First-principles data

| Compound | Case | Functional | Remark | Core-level O 1s binding energy (from the vacuum level of the adsorbate-free surface, calibrated to one measured line) [eV] | Core-level O 1s binding-energy shift (relative to the substrate's own line) [eV] | Final-state (screening) part of the O 1s shift (relative to the substrate's own line) [eV] |
|---|---|---|---|---|---|---|
| hydroxylated (001) surface of monoclinic HfO2 with 7.6 bridging OH groups per nm² | O atom (bonded to N, and to Hf of the surface) of intact adsorbed N2O, adsorbate coverage of 0.95 per nm² | r2SCAN ΔSCF on r2SCAN+rVV10 geometries | its lab check passed, but had no case like this; less sure, as electrons probably drifted into a level that the hole pulls down | 540.99 | 5.68 | 1.82 |